Relaxed structures from a DFT study of an O vacancy near the interface of orthorhombic HfO2(100) on amorphous Al2O3

They can include metastable forms and reference structures, such as a clean host or a free molecule. Learned potentials proposed many of the starting structures, and made any amorphous part.

A periodic cell (Al54Hf50O180, charge +1, net moment 1 μB), relaxed in r2SCAN:
284
Lattice="11.2608 0 0 0.0512 11.2991 0 0 0 24.4026" pbc="T T T"
O 6.215 1.488 0.096
O 1.368 3.399 0.145
O 8.484 6.216 0.109
O 3.63 8.128 0.111
O 4.475 10.715 0.104
O 4.708 4.51 0.191
O 10.05 10.031 0.32
O 6.806 8.721 0.389
O 8.973 2.187 0.501
O 11.025 6.467 0.522
O 1.817 10.944 0.55
Hf 6.42 10.896 0.935
Hf 1.898 1.666 1.121
Hf 8.788 4.275 1.107
Hf 4.101 6.361 1.058
Hf 11.084 8.345 1.205
Hf 5.543 2.953 1.439
Hf 1.032 5.064 1.404
Hf 9.845 0.624 1.54
Hf 3.267 9.688 1.479
Hf 7.609 7.312 1.592
O 3.766 1.813 1.807
O 5.97 6.204 2.014
O 8.167 10.864 1.975
O 10.56 4.022 2.052
O 1.563 8.533 2.05
O 9.454 7.94 2.419
O 0.436 1.155 2.483
O 7.298 3.41 2.499
O 2.787 5.634 2.489
O 5.102 10.164 2.495
O 6.044 1.215 2.707
O 1.616 3.399 2.75
O 3.87 7.953 2.721
O 8.354 5.657 2.776
O 10.592 10.225 2.807
O 4.88 3.98 3.148
O 0.395 6.353 3.111
O 2.669 10.875 3.137
O 9.372 1.736 3.22
O 7.139 8.516 3.236
Hf 4.349 0.633 3.727
Hf 8.837 9.664 3.745
Hf 11.105 2.888 3.756
Hf 6.574 5.114 3.79
Hf 2.119 7.401 3.777
Hf 7.534 1.833 4.071
Hf 3.071 4.071 4.087
Hf 9.863 6.337 4.091
Hf 5.318 8.631 4.099
Hf 0.828 10.866 4.092
O 3.173 2.015 4.606
O 5.412 6.552 4.614
O 0.948 8.818 4.636
O 7.695 11.073 4.638
O 9.966 4.313 4.658
O 0.146 1.296 5.111
O 6.904 3.558 5.126
O 2.411 5.81 5.096
O 9.198 8.085 5.091
O 4.671 10.373 5.125
O 8.055 5.821 5.346
O 5.782 1.304 5.356
O 1.306 3.54 5.372
O 3.552 8.091 5.357
O 10.315 10.342 5.385
O 8.783 2.033 5.83
O 4.315 4.275 5.819
O 11.08 6.55 5.819
O 6.556 8.815 5.848
O 2.073 11.051 5.839
Hf 1.941 1.793 6.387
Hf 8.701 4.085 6.39
Hf 4.213 6.337 6.375
Hf 10.966 8.608 6.386
Hf 6.48 10.868 6.393
Hf 9.936 0.627 6.713
Hf 5.467 2.868 6.731
Hf 0.963 5.118 6.715
Hf 7.739 7.396 6.707
Hf 3.253 9.659 6.74
O 6.05 6.217 7.221
O 3.763 1.698 7.284
O 10.526 3.958 7.286
O 1.531 8.536 7.278
O 8.285 10.766 7.297
O 0.466 1.118 7.714
O 7.24 3.404 7.734
O 2.743 5.644 7.68
O 9.513 7.923 7.749
O 5.048 10.166 7.795
O 6.125 1.141 8.011
O 1.609 3.376 8.024
O 8.421 5.647 7.96
O 3.897 7.915 7.969
O 10.622 10.161 7.987
O 9.373 1.744 8.48
O 4.891 3.957 8.477
O 0.396 6.245 8.452
O 7.166 8.46 8.467
O 2.695 10.75 8.499
Hf 4.376 0.575 9.034
Hf 11.068 2.853 9.026
Hf 6.603 5.135 8.988
Hf 2.126 7.354 8.982
Hf 8.83 9.674 9.054
Hf 9.851 6.361 9.338
Hf 0.829 10.771 9.285
Hf 7.573 1.835 9.41
Hf 3.091 3.992 9.352
Hf 5.372 8.544 9.389
O 5.346 6.496 9.805
O 3.171 1.948 9.912
O 0.93 8.755 9.895
O 10.015 4.328 9.98
O 7.68 11.106 9.954
O 2.435 5.72 10.217
O 0.182 1.196 10.28
O 6.965 3.575 10.338
O 9.261 8.089 10.394
O 8.021 5.857 10.516
O 4.716 10.307 10.49
O 3.507 8.033 10.63
O 10.266 10.387 10.593
O 5.708 1.333 10.69
O 1.294 3.465 10.699
O 6.723 8.852 11.013
O 8.829 2.015 11.161
O 4.328 4.224 11.203
O 11.062 6.578 11.18
O 2.078 10.877 11.179
Hf 1.86 1.556 11.5
Hf 8.584 4.144 11.633
Hf 4.081 6.258 11.599
Hf 11.014 8.71 11.62
Hf 6.485 10.822 11.689
Hf 0.786 5.023 11.894
Hf 7.843 7.387 11.936
Hf 9.959 0.605 12.145
Hf 3.377 9.514 12.086
Hf 5.322 2.743 12.185
O 5.883 6.774 12.326
O 10.392 4.074 12.643
O 3.403 1.954 12.715
O 2.364 5.876 12.717
O 8.388 10.624 12.661
O 1.488 8.492 12.757
O 0.387 1.615 12.912
O 7.082 3.397 12.953
O 8.311 5.685 13.073
O 9.643 8.055 13.094
O 11.05 10.302 13.084
O 6.115 0.94 13.197
O 5.189 9.787 13.16
O 3.8 7.683 13.391
O 7.359 8.213 13.822
O 9.37 1.927 13.915
Al 10.909 2.938 13.938
O 1.356 3.837 13.895
Al 5.602 7.751 13.868
O 2.849 10.409 13.874
Al 2.102 7.127 14.014
Al 8.64 9.476 14.047
Al 2.89 2.873 14.147
O 4.415 3.77 14.099
Al 1.181 9.879 14.161
Al 7.862 2.702 14.358
O 0.317 6.324 14.419
Al 7.655 5.711 14.708
Al 10.149 7.323 14.694
Al 6.362 0.349 14.828
O 5.909 6.057 14.783
Al 4.189 9.916 14.981
Al 4.47 5.127 15.184
O 7.758 10.537 15.23
O 2.756 5.779 15.349
O 1.566 8.384 15.259
O 8.036 4.122 15.414
Al 0.961 4.925 15.383
O 9.991 9.016 15.372
O 6.913 1.838 15.527
O 2.387 2.081 15.531
O 5.228 8.484 15.459
O 10.751 3.842 15.577
O 0.769 10.942 15.605
O 8.903 6.56 15.704
O 5.048 11.267 15.805
Al 1.698 0.877 16.479
O 3.197 9.914 16.503
Al 9.319 3.98 16.645
Al 10.964 9.933 16.553
O 4.444 4.844 16.944
Al 2.185 8.601 16.919
Al 8.173 10.27 16.922
Al 6.087 8.094 16.957
Al 7.264 1.981 17.224
O 1.145 5.21 17.206
O 9.015 2.325 17.271
O 7.828 8.59 17.278
Al 2.91 5.633 17.441
O 6.63 6.423 17.41
O 9.773 10.877 17.418
Al 4.334 10.915 17.486
Al 8.524 6.852 17.582
O 0.504 1.409 17.699
O 3.07 7.355 17.749
O 7.239 0.272 17.754
O 2.832 0.662 17.849
O 0.692 9.129 17.784
Al 5.911 4.855 17.939
O 5.311 9.33 17.899
O 8.902 5.062 17.984
Al 10.104 1.22 18.146
O 6.401 3.183 18.06
O 10.252 7.122 18.24
Al 0.198 5.827 18.58
O 5.025 0.097 19.092
Al 1.667 1.123 19.138
O 3.087 5.338 19.272
Al 11.261 8.304 19.273
Al 6.924 0.012 19.481
O 1.181 6.982 19.479
Al 4.981 9.239 19.603
O 10.153 2.085 19.735
O 1.65 2.866 19.716
O 5.801 4.948 19.713
Al 3.026 7.242 19.723
O 10.765 4.734 19.774
O 7.86 6.785 19.818
O 3.186 9.196 19.808
O 4.928 7.481 19.903
O 0.554 11.167 19.898
O 8.745 0.131 20.037
Al 8.953 5.132 19.962
O 9.737 8.865 20.138
O 4.424 2.784 20.219
Al 3.051 3.867 20.2
O 6.777 1.556 20.32
Al 6.247 3.302 20.302
O 8.081 3.657 20.3
Al 4.449 1.044 20.45
Al 0.058 3.199 20.387
Al 6.2 6.45 20.446
O 6.5 9.862 20.374
O 2.747 0.589 20.524
Al 8.567 1.931 20.613
Al 10.265 10.55 20.594
Al 2.041 10.24 20.706
O 0.781 8.956 20.929
Al 8.817 7.663 21.175
O 9.228 5.958 21.599
O 2.929 7.183 21.787
O 2.552 4.268 21.916
O 5.02 0.252 21.964
O 0.207 2.772 22.102
Al 6.328 10.176 22.112
O 6.158 3.346 22.18
O 6.182 6.196 22.245
O 7.664 8.572 22.245
O 8.726 2.014 22.383
O 0.444 6.291 22.427
Al 0.336 8.053 22.356
O 2.719 10.102 22.412
O 10.336 10.615 22.35
O 5.198 8.845 22.503
Al 2.113 5.857 22.624
O 9.877 8.025 22.819
Al 3.502 8.536 22.791
Al 1.792 2.965 22.884
Al 3.651 0.141 23.101
Al 8.99 9.67 23.216
Al 7.25 2.37 23.332
Al 5.939 4.73 23.272
Al 9.996 6.006 23.275
Al 6.377 7.728 23.267
O 2.745 1.604 23.4
Al 10.15 2.48 23.413
O 7.494 10.766 23.371
O 9.961 4.245 23.77
O 0.852 8.887 23.798
Al 0.344 10.66 23.786
O 11.137 1.105 24.214
O 7.091 3.883 24.359
O 2.392 5.817 24.352

A periodic cell (Al54Hf50O180, charge -2), relaxed in r2SCAN:
284
Lattice="11.2608 0 0 0.0512 11.2991 0 0 0 24.4026" pbc="T T T"
O 3.58 8.13 0.045
O 1.419 3.419 0.144
O 6.997 3.838 0.076
O 8.497 6.13 0.12
O 4.522 10.673 0.096
O 6.149 1.485 0.233
O 8.896 2.165 0.425
O 4.516 4.235 0.424
O 10.142 10.209 0.433
O 7.62 9.138 0.453
O 11.053 6.36 0.565
O 1.868 11.009 0.552
Hf 4.208 6.322 0.916
Hf 6.49 10.892 0.95
Hf 11.018 8.291 1.04
Hf 1.93 1.697 1.129
Hf 8.779 4.287 1.084
Hf 1.113 5.057 1.402
Hf 7.481 7.323 1.374
Hf 3.257 9.661 1.435
Hf 9.886 0.7 1.594
Hf 5.569 2.917 1.567
O 3.758 1.725 1.905
O 10.581 3.959 2.005
O 5.953 6.083 2.036
O 1.492 8.498 1.988
O 8.173 11.097 2.116
O 9.539 7.965 2.437
O 0.498 1.179 2.516
O 2.863 5.647 2.476
O 5.104 10.159 2.485
O 7.363 3.397 2.586
O 8.368 5.706 2.727
O 3.867 7.974 2.69
O 6.029 1.219 2.839
O 1.663 3.412 2.756
O 10.54 10.353 2.902
O 7.117 8.491 3.149
O 0.438 6.247 3.167
O 2.665 10.785 3.169
O 9.428 1.815 3.28
O 4.928 3.933 3.292
Hf 4.312 0.615 3.738
Hf 2.117 7.4 3.703
Hf 8.809 9.652 3.682
Hf 11.131 2.937 3.755
Hf 6.624 5.132 3.778
Hf 9.856 6.39 4.021
Hf 7.567 1.82 4.089
Hf 3.098 4.106 4.082
Hf 5.314 8.627 4.056
Hf 0.829 10.872 4.103
O 3.169 2.017 4.64
O 5.419 6.554 4.62
O 0.944 8.804 4.626
O 9.964 4.338 4.654
O 7.731 11.054 4.701
O 0.166 1.321 5.136
O 2.429 5.837 5.098
O 9.191 8.114 5.091
O 4.692 10.361 5.14
O 6.926 3.563 5.171
O 8.069 5.844 5.33
O 3.555 8.101 5.342
O 5.799 1.296 5.416
O 1.317 3.569 5.377
O 10.36 10.347 5.443
O 11.063 6.558 5.827
O 6.566 8.807 5.834
O 8.8 2.038 5.871
O 4.297 4.279 5.877
O 2.092 11.061 5.863
Hf 1.952 1.812 6.378
Hf 8.716 4.099 6.367
Hf 4.221 6.348 6.352
Hf 10.981 8.604 6.369
Hf 6.499 10.86 6.389
Hf 9.961 0.627 6.713
Hf 5.489 2.874 6.725
Hf 0.966 5.144 6.688
Hf 7.752 7.405 6.684
Hf 3.271 9.657 6.718
O 6.062 6.217 7.225
O 3.77 1.703 7.308
O 10.539 3.961 7.292
O 1.543 8.537 7.281
O 8.297 10.775 7.329
O 0.483 1.119 7.735
O 2.741 5.659 7.68
O 7.261 3.408 7.76
O 9.516 7.932 7.754
O 5.056 10.164 7.805
O 6.136 1.143 8.034
O 1.62 3.381 8.021
O 8.434 5.65 7.953
O 3.911 7.914 7.963
O 10.635 10.158 8.011
O 9.389 1.742 8.507
O 4.907 3.958 8.502
O 0.399 6.252 8.458
O 7.17 8.464 8.467
O 2.707 10.738 8.511
Hf 4.38 0.579 9.021
Hf 11.078 2.855 9.015
Hf 6.611 5.139 8.976
Hf 2.134 7.357 8.967
Hf 8.842 9.677 9.045
Hf 3.097 3.996 9.332
Hf 9.853 6.366 9.325
Hf 0.84 10.77 9.28
Hf 7.58 1.841 9.404
Hf 5.375 8.548 9.376
O 5.349 6.496 9.807
O 3.18 1.953 9.917
O 0.933 8.749 9.903
O 10.022 4.329 9.986
O 7.689 11.106 9.967
O 2.441 5.717 10.208
O 0.184 1.191 10.291
O 6.961 3.575 10.355
O 9.258 8.084 10.396
O 8.023 5.853 10.511
O 4.721 10.305 10.494
O 3.506 8.035 10.624
O 10.268 10.379 10.596
O 5.708 1.332 10.688
O 1.297 3.462 10.69
O 6.713 8.841 11.019
O 8.829 2.015 11.174
O 4.322 4.222 11.222
O 11.055 6.571 11.184
O 2.088 10.875 11.18
Hf 1.874 1.553 11.487
Hf 8.589 4.142 11.626
Hf 4.078 6.258 11.588
Hf 11.011 8.7 11.616
Hf 6.49 10.817 11.676
Hf 0.784 5.013 11.884
Hf 7.839 7.379 11.933
Hf 9.972 0.596 12.131
Hf 3.382 9.513 12.082
Hf 5.333 2.737 12.176
O 5.882 6.748 12.329
O 10.394 4.058 12.647
O 3.414 1.931 12.717
O 2.352 5.89 12.696
O 8.393 10.618 12.659
O 1.485 8.483 12.756
O 0.41 1.597 12.905
O 7.091 3.389 12.961
O 8.307 5.674 13.074
O 9.632 8.04 13.086
O 11.049 10.291 13.074
O 6.121 0.934 13.176
O 5.178 9.804 13.168
O 3.804 7.676 13.378
O 7.34 8.216 13.799
O 9.4 1.892 13.897
Al 10.935 2.912 13.927
O 1.371 3.839 13.853
Al 5.603 7.718 13.875
O 2.834 10.399 13.867
Al 2.098 7.123 14.009
Al 8.634 9.461 14.04
Al 2.879 2.844 14.144
O 4.406 3.735 14.118
Al 1.169 9.867 14.162
Al 7.899 2.673 14.338
O 0.298 6.31 14.418
Al 7.665 5.655 14.72
Al 10.124 7.302 14.697
Al 6.36 0.324 14.8
O 5.911 6.015 14.783
Al 4.18 9.915 14.972
Al 4.45 5.108 15.179
O 7.732 10.497 15.219
O 2.746 5.78 15.305
O 1.564 8.378 15.256
O 8.116 4.074 15.402
Al 0.969 4.911 15.364
O 9.988 8.996 15.351
O 6.958 1.793 15.484
O 2.285 2.075 15.509
O 5.204 8.463 15.452
O 10.798 3.777 15.566
O 0.732 10.928 15.593
O 8.86 6.567 15.691
O 5.024 11.293 15.765
Al 1.608 0.882 16.491
O 3.185 9.936 16.485
Al 10.94 9.909 16.558
Al 9.382 3.874 16.664
O 4.378 4.811 16.929
Al 2.176 8.625 16.92
Al 8.132 10.226 16.919
Al 6.038 8.08 16.973
Al 7.29 1.947 17.183
O 1.142 5.205 17.18
O 9.034 2.24 17.312
O 7.775 8.553 17.263
Al 2.886 5.645 17.45
O 6.556 6.386 17.414
O 9.726 10.803 17.41
Al 4.307 10.972 17.459
Al 8.535 6.828 17.623
O 7.202 0.247 17.716
O 0.413 1.337 17.736
O 3.076 7.366 17.7
O 2.784 0.69 17.823
O 0.71 9.176 17.795
O 6.42 3.2 17.881
Al 5.851 4.803 17.914
O 9.089 5.038 17.938
O 5.294 9.396 17.856
O 10.292 7.193 18.14
Al 10.025 1.085 18.324
Al 0.161 5.859 18.522
O 5.007 0.201 19.051
Al 1.614 1.128 19.135
O 3.099 5.358 19.257
Al 11.248 8.32 19.286
O 1.187 7.005 19.416
Al 6.896 0.077 19.452
O 7.998 6.765 19.508
Al 4.955 9.284 19.562
O 1.672 2.892 19.672
O 5.805 4.929 19.698
Al 3.016 7.267 19.714
O 4.924 7.508 19.733
O 10.169 2.216 19.753
O 10.834 4.815 19.822
O 3.167 9.233 19.777
O 8.842 0.222 19.879
O 0.489 11.188 19.937
Al 9.045 5.216 20.008
Al 6.282 6.529 20.133
O 6.857 1.65 20.24
Al 3.058 3.9 20.204
O 9.73 8.845 20.154
O 4.436 2.816 20.283
O 6.465 9.904 20.306
Al 0.114 3.265 20.401
O 8.087 3.796 20.384
O 2.708 0.607 20.489
Al 4.402 1.061 20.454
Al 6.256 3.358 20.494
Al 8.601 2.051 20.606
Al 2.014 10.257 20.72
Al 10.211 10.514 20.685
O 0.77 8.959 20.939
Al 8.5 7.727 21.104
O 9.351 6.2 21.548
O 6.884 6.859 21.705
O 2.984 7.224 21.701
O 5.044 0.247 21.911
O 2.514 4.326 21.886
O 0.266 2.795 22.098
O 7.986 9.111 22.089
Al 6.461 10.138 22.119
O 6.164 3.228 22.301
O 8.774 2.033 22.354
Al 0.191 8.189 22.416
O 2.79 10.144 22.371
O 10.38 10.588 22.428
O 0.456 6.435 22.453
O 5.286 8.802 22.523
Al 2.121 5.953 22.596
Al 3.545 8.579 22.741
Al 1.845 3.001 22.893
Al 3.729 0.158 23.11
Al 6.055 7.263 23.205
Al 9.998 6.071 23.3
O 2.818 1.637 23.378
Al 10.181 2.512 23.377
Al 5.654 4.528 23.433
O 9.912 8.044 23.377
O 7.432 11.089 23.386
Al 7.347 2.206 23.495
Al 8.869 9.708 23.507
O 9.939 4.259 23.709
O 0.932 9.001 23.773
Al 0.357 10.74 23.83
O 11.182 1.211 24.246
O 2.396 5.822 24.318

A periodic cell (Al54Hf50O180, charge +2), relaxed in HSE06:
284
Lattice="11.2608 0 0 0.0512 11.2991 0 0 0 24.4026" pbc="T T T"
O 6.203 1.487 0.088
O 1.351 3.391 0.144
O 4.736 4.622 0.142
O 8.45 6.199 0.095
O 3.758 8.05 0.095
O 4.471 10.694 0.084
O 6.754 8.556 0.33
O 10.053 10.023 0.305
O 8.93 2.173 0.461
O 10.989 6.463 0.527
O 1.823 10.94 0.535
Hf 6.395 10.93 0.948
Hf 1.886 1.659 1.116
Hf 8.773 4.272 1.099
Hf 4.024 6.319 1.16
Hf 11.085 8.341 1.201
Hf 5.535 2.958 1.439
Hf 0.981 5.048 1.414
Hf 9.835 0.615 1.533
Hf 3.266 9.663 1.465
Hf 7.652 7.311 1.616
O 3.76 1.838 1.787
O 5.974 6.229 1.929
O 8.155 10.839 1.946
O 10.531 4.002 2.048
O 1.575 8.51 2.031
O 9.47 7.946 2.44
O 0.425 1.153 2.48
O 7.274 3.413 2.498
O 2.731 5.634 2.521
O 5.089 10.157 2.476
O 6.029 1.217 2.683
O 3.848 7.944 2.733
O 1.589 3.403 2.755
O 8.344 5.655 2.771
O 10.579 10.237 2.796
O 4.849 4.034 3.094
O 0.374 6.357 3.105
O 2.668 10.872 3.103
O 9.354 1.733 3.196
O 7.137 8.53 3.219
Hf 4.335 0.623 3.724
Hf 11.088 2.877 3.761
Hf 6.563 5.111 3.78
Hf 2.091 7.404 3.802
Hf 8.837 9.666 3.754
Hf 7.527 1.833 4.079
Hf 3.051 4.061 4.105
Hf 9.857 6.338 4.112
Hf 5.317 8.626 4.102
Hf 0.822 10.873 4.09
O 3.176 2.016 4.596
O 5.41 6.556 4.591
O 0.938 8.832 4.629
O 7.692 11.081 4.629
O 9.97 4.319 4.659
O 0.144 1.298 5.106
O 6.897 3.567 5.108
O 2.406 5.809 5.101
O 9.193 8.093 5.1
O 4.673 10.373 5.111
O 5.783 1.306 5.346
O 8.055 5.824 5.339
O 1.311 3.536 5.377
O 3.552 8.09 5.357
O 10.317 10.348 5.377
O 8.784 2.042 5.809
O 4.322 4.281 5.795
O 11.089 6.564 5.811
O 6.556 8.821 5.832
O 2.082 11.059 5.816
Hf 1.936 1.788 6.393
Hf 8.697 4.089 6.39
Hf 4.209 6.337 6.376
Hf 10.958 8.617 6.395
Hf 6.474 10.867 6.393
Hf 9.927 0.63 6.718
Hf 5.459 2.868 6.734
Hf 0.959 5.119 6.726
Hf 7.734 7.399 6.713
Hf 3.247 9.661 6.745
O 6.046 6.23 7.213
O 3.759 1.713 7.283
O 10.522 3.972 7.285
O 1.527 8.552 7.277
O 8.281 10.777 7.294
O 0.459 1.126 7.706
O 7.232 3.413 7.717
O 2.741 5.654 7.677
O 9.51 7.931 7.75
O 5.04 10.177 7.785
O 6.117 1.15 8.009
O 1.604 3.386 8.027
O 8.415 5.657 7.953
O 3.891 7.925 7.968
O 10.615 10.174 7.985
O 0.398 6.258 8.443
O 9.37 1.759 8.464
O 4.888 3.97 8.463
O 7.163 8.477 8.453
O 2.691 10.769 8.484
Hf 4.374 0.577 9.038
Hf 11.065 2.857 9.026
Hf 6.604 5.136 8.984
Hf 2.125 7.356 8.983
Hf 8.827 9.676 9.06
Hf 9.852 6.363 9.343
Hf 0.829 10.774 9.289
Hf 7.575 1.833 9.412
Hf 3.095 3.991 9.361
Hf 5.373 8.544 9.393
O 5.357 6.503 9.806
O 3.181 1.956 9.92
O 0.94 8.767 9.897
O 10.026 4.339 9.978
O 7.686 11.113 9.958
O 2.448 5.726 10.217
O 0.196 1.206 10.271
O 6.99 3.582 10.317
O 9.268 8.096 10.394
O 8.032 5.862 10.51
O 4.724 10.311 10.486
O 3.519 8.036 10.63
O 10.277 10.394 10.593
O 5.718 1.338 10.698
O 1.303 3.474 10.699
O 6.734 8.861 11.001
O 8.842 2.021 11.149
O 4.342 4.229 11.201
O 11.074 6.589 11.168
O 2.089 10.89 11.174
Hf 1.858 1.566 11.503
Hf 8.588 4.142 11.627
Hf 4.088 6.263 11.601
Hf 11.02 8.716 11.621
Hf 6.488 10.822 11.694
Hf 0.794 5.035 11.892
Hf 7.842 7.39 11.934
Hf 3.377 9.516 12.089
Hf 9.959 0.61 12.153
Hf 5.311 2.739 12.203
O 5.886 6.79 12.328
O 10.399 4.093 12.636
O 3.396 1.972 12.726
O 2.372 5.885 12.718
O 8.393 10.629 12.664
O 1.496 8.501 12.758
O 0.38 1.629 12.906
O 7.083 3.395 12.944
O 8.309 5.688 13.062
O 9.649 8.06 13.091
O 11.059 10.308 13.084
O 6.116 0.94 13.207
O 5.193 9.786 13.153
O 3.806 7.69 13.396
O 7.37 8.214 13.82
O 9.369 1.948 13.906
Al 10.908 2.958 13.929
O 1.357 3.847 13.896
Al 5.61 7.761 13.868
O 2.86 10.408 13.876
Al 2.111 7.133 14.015
Al 8.647 9.48 14.045
O 4.418 3.778 14.109
Al 2.889 2.889 14.159
Al 1.192 9.881 14.161
Al 7.86 2.713 14.355
O 0.329 6.335 14.421
Al 7.658 5.724 14.693
Al 10.162 7.334 14.687
Al 6.372 0.358 14.839
O 5.916 6.067 14.787
Al 4.202 9.913 14.978
Al 4.483 5.133 15.195
O 7.771 10.548 15.226
O 1.573 8.387 15.258
O 8.032 4.136 15.406
Al 0.968 4.934 15.382
O 2.767 5.776 15.361
O 10 9.022 15.371
O 6.914 1.854 15.534
O 2.392 2.099 15.542
O 5.253 8.494 15.461
O 10.751 3.86 15.569
O 0.79 10.943 15.609
O 8.917 6.562 15.692
O 5.058 11.262 15.807
Al 1.711 0.886 16.477
O 3.222 9.894 16.504
Al 10.985 9.931 16.549
Al 9.319 4.003 16.628
Al 2.2 8.592 16.915
Al 8.2 10.282 16.911
O 4.469 4.864 16.958
Al 6.114 8.108 16.955
Al 7.27 2.007 17.229
O 1.154 5.209 17.206
O 9.023 2.349 17.26
O 7.852 8.602 17.271
Al 2.918 5.63 17.44
O 6.65 6.444 17.427
O 9.797 10.888 17.41
Al 8.547 6.857 17.547
Al 4.343 10.909 17.483
O 7.274 0.291 17.745
O 0.522 1.419 17.699
O 2.83 0.64 17.846
O 3.075 7.349 17.762
O 0.704 9.113 17.776
O 5.333 9.326 17.918
Al 5.926 4.885 17.969
O 8.9 5.074 17.977
Al 10.118 1.24 18.108
O 6.417 3.206 18.094
O 10.259 7.11 18.253
Al 0.207 5.816 18.58
O 5.042 0.144 19.056
Al 1.673 1.104 19.136
O 3.099 5.328 19.276
Al 11.292 8.297 19.269
Al 6.92 0.018 19.456
O 1.19 6.964 19.486
Al 4.991 9.206 19.612
O 10.161 2.047 19.724
O 1.66 2.845 19.735
Al 3.031 7.223 19.721
O 10.77 4.708 19.753
O 5.823 4.956 19.76
O 3.205 9.173 19.817
Al 8.964 5.122 19.948
O 7.851 6.776 19.873
O 4.939 7.461 19.948
O 0.576 11.139 19.894
O 8.733 0.105 20.063
O 9.78 8.862 20.125
O 4.435 2.795 20.23
Al 3.052 3.862 20.21
O 6.788 1.548 20.317
Al 6.273 3.287 20.273
O 8.108 3.641 20.292
Al 4.448 1.055 20.425
Al 0.056 3.176 20.374
O 6.467 9.901 20.379
O 2.759 0.568 20.519
Al 6.21 6.448 20.507
Al 8.575 1.909 20.606
Al 10.276 10.553 20.576
Al 2.058 10.219 20.704
O 0.814 8.932 20.936
Al 8.882 7.654 21.142
O 9.263 5.952 21.591
O 2.957 7.162 21.82
O 2.554 4.263 21.932
O 5.003 0.31 21.972
O 0.198 2.768 22.096
Al 6.296 10.287 22.094
O 6.217 3.332 22.168
O 7.749 8.621 22.159
O 10.365 10.612 22.338
O 8.743 1.988 22.373
O 0.462 6.287 22.448
O 6.146 6.256 22.404
Al 0.363 8.046 22.365
O 2.746 10.076 22.412
O 5.239 8.882 22.462
Al 2.124 5.848 22.654
O 9.901 8.017 22.823
Al 3.551 8.523 22.786
Al 1.776 2.962 22.881
Al 3.628 0.143 23.097
Al 6.505 7.86 23.14
Al 5.96 4.672 23.25
Al 9.023 9.68 23.18
Al 10.005 6.003 23.272
O 2.721 1.6 23.403
Al 7.307 2.351 23.368
Al 10.154 2.476 23.402
O 7.474 10.722 23.402
O 9.949 4.239 23.772
O 0.869 8.883 23.81
Al 0.35 10.655 23.785
O 11.125 1.1 24.224
O 7.069 3.862 24.377
O 2.362 5.81 24.394
